Simulation summary

formula; symmetry; case; method; remark; result; experimental value
Bi2Te3; R-3m; sheet, 2 layers; PBE+D3(BJ); -; electron affinity χ 4.41 eV; Bi2Te3 (R-3m): electron affinity = 5.2 eV
InGaP2; P3m1; (11-20) surface, 4.0 Å film; HSE06@PBE; -; ionization energy 6.14 eV; -
CdCl2; R-3m; sheet, 4 layers; PET-OMAD-S+D3(BJ) (machine-learned potential); -; energy of cleavage 0.29 J/m²; -
TaNiAl2; I-4m2; -; PET-OMat-S (machine-learned potential); without LO-TO splitting; highest Γ-point phonon frequency 367 cm^-1; -
TiRuNiGa; P4mm; (110) surface, 4.3 Å film; DFT-PBEsol; -; N(E) within ~0.2 eV of EF 0.763 states/eV per atom; -
chromium tantalum niobium oxide Cr₂TaNbO₈; Imm2; -; PBE+rVV10L+U; -; magnetic moment 0.50 μ_B/atom; -
W₂MoS₃Se₃; Cm; isolated sheet, 1 layer; optB86b-vdW; doubtful: it includes the strain energy of another functional's geometry; formation energy -0.72 eV atom⁻¹; -
WMoO6; Pmn21; -; vdW-DF2; -; formation energy -2.28 eV atom⁻¹; -